First-principles data

PBEsol gives tetragonal AgZnNbO4 (I-4) (under biaxial strain of +1.5% in the (001) plane) a calculated electronic band gap of 1.90 eV.

HSE12s gives SrFe2Ga5 (Immm) a calculated electronic band gap of 0.00 eV.

EAM (force field) predicts that Ta11Mo (Cmmm) has a bulk modulus of 197 GPa.

HSE06+D3(BJ) gives trigonal ordered TaMoS3.5Te0.5 (P3m1) (ε = +1% along [1-100], all other strain components zero) a calculated electronic band gap of 0.00 eV.

r2SCAN predicts that orthorhombic Mn2Au5Si (Pbam) has a formation energy of -0.11 eV/atom.

TPSS gives tetragonal Ag2BaNb2O7 (I4/mmm) an effective mass of electrons of 0.49 m_e.

LDA gives TiSHCl (R3m) (-1.6% biaxial strain in the (0001) plane) a directionally averaged hole effective mass (harmonic mean) of 1.075 m_e, a strain energy of 6.159 meV per atom and an average in-plane normal stress (+ tensile, − compressive) of -4.471 GPa.

rMS-RPBEl gives cubic ScBi (scandium bismuthide) (Pm-3m) a mean atomic volume of 25.8 Å3/atom.

r2SCAN gives tetragonal UPdBi2 (P4/nmm) an electronic density of states near the Fermi level (within about 0.4 eV) of 0.655 states/eV per atom and a maximum local spin moment of 2.597 μB.

evGW@r²SCAN gives rhombohedral ZnGeO3 (zinc metagermanate) (R-3) a calculated lowest direct bandgap of 4.510 eV.

r2SCAN gives monoclinic Ta2Ru (C2/m) ([100] axis strained uniaxially by -2.4%) a unit-cell parameter a of 9.994 Å, a cell parameter along the b axis of 3.211 Å, a unit-cell parameter c of 6.533 Å, a density of 15.63 g/cm³, an average nearest-neighbor distance of 2.691 Å and a minimum first-shell distance around Ru of 2.691 Å.

LDA predicts that orthorhombic W2CoAg (Pmm2) (external pressure of 4 GPa) has an electronic density of states near the Fermi level (within about 0.2 eV) of 0.822 states/eV per atom and a Fermi velocity averaged over the Fermi surface of 3.270 10⁵ m/s.